Computed values

Na2MgCoF7 (Imma) / PBE+U / largest spin moment on one atom: 3.280 μB
LaW2MnO8 (P-1) / r²SCAN / largest spin moment on one atom: 4.430 μB
MnTiCl6, sheet / r²SCAN / largest spin moment on one atom: 4.444 μB
RbYCrO4 (P4/nmm) / PBE+U / largest spin moment on one atom: 2.070 μB
Li2CaV2O7 (Cmcm) / PBE+U / largest spin moment on one atom: 0.000 μB
RuWO5 (P4/nmm) / HSE / largest spin moment on one atom: 0.332 μB
MnBr2 (C2/m), same cell size and shape as MnCl2 / DFT-LDA / largest spin moment on one atom: 4.363 μB; vs experiment: unstrained MnBr2 (CdI2 type, P-3m1): ordered moment 5 μB (for Mn)
Ruddlesden-Popper Sr2MnO4 / GGA-PBEsol (remark: not the ground state) / largest spin moment on one atom: 2.595 μB; vs experiment: ordered moment 2.42 μB (K2NiF4 type, for Mn, along c, neutron diffraction)
BiMn2VO7 (Cm) / GGA-PBE / largest spin moment on one atom: 3.597 μB
CdCr2Al2O7 (C2/c) / PBE+U / largest spin moment on one atom: 2.930 μB
Ca2FeVO6 (C2/m) / PBE+U / largest spin moment on one atom: 4.260 μB
BaNi2PAs (P4mm), spins antiparallel between neighbouring (100) planes / GGA-PBE / largest spin moment on one atom: 0.000 μB / energy relative to the ferromagnetic start: 5.53 meV per Ni atom